Calculated properties

1. beta-thallium triborate: G0W0 with spin-orbit coupling computed E_gap 6.5 eV
2. Li₃MgZnAl₇Sb₄Te₈ in P1: r2SCAN+rVV10 computed E_gap 1.7 eV
3. RbAl₄Sb₃Te₂ in P-4m2: HSE computed E_gap 1.7 eV
4. MnPd₁₅PS₁₅ in P1: HSE computed E_gap 0.7 eV
5. Ga₂TaSbO₈ in C2/c: an optimally tuned hybrid with spin-orbit coupling computed E_gap 5.5 eV
6. Tb6NiBr10 in P-1: HSE (remark: 4f levels left out) computed E_gap 0.8 eV
7. HgSc₂SnS₆ in I4₁/amd: r2SCAN+rVV10 computed E_gap 1.5 eV
8. Ru₅Rh₇ in R-3m: r²SCAN computed E_gap 0.0 eV